DFT results

Compound & Space group & Case & Functional & Remark & Average volume per atom [A^3/atom] \\
\hline
In3SnPb2Sb3 & R3 & - & DFT-PBEsol & - & 29 \\
Cd$_2$Zn$_2$SeTe$_3$ & Cm, monoclinic & - & PET-MAD-S 1.6 (machine-learned potential) & - & 30 \\
NaKSeO$_4$ & I$\bar{4}$, tetragonal & - & SevenNet-0 (machine-learned potential) & - & 21 \\
Ti$_2$ZrMoN$_4$ & P$\bar{6}$m2, hexagonal & - & PET-OMAD-S (machine-learned potential) & - & 10 \\
Sc$_3$Co$_2$Ga & P4/mmm, tetragonal & under uniaxial strain of -3.6% in the [001] direction & DFT-PBEsol & - & 16 \\
Pd$_2$Ni$_3$Sn$_2$ & R$\bar{3}$m, rhombohedral & - & DFT-HSE06 & - & 15 \\
Y$_2$ZnSnN$_4$ & Pm, monoclinic & - & DFT-PBEsol & - & 16 \\
Mg6Hf2ZrIn3 & C2/m & at 2 GPa & DFT-PBEsol & - & 20 \\
Ru$_2$Al$_3$ & I4/mmm, tetragonal & under uniaxial strain of -2% in the [100] direction & DFT (LDA) & - & 13 \\
Ti$_3$RhCo$_2$ & P4/mmm, tetragonal & - & DFT-HSE06 & doubtful & 14 \\
Ta$_4$RhAu$_3$ & I4/mmm, tetragonal & - & SevenNet-0 (machine-learned potential) & doubtful: it relaxed to a cell whose proportions differ from the given one's by over 8% & 17 \\
Ti$_2$Pd$_2$LiAg & Amm2, orthorhombic & - & WC & - & 15 \\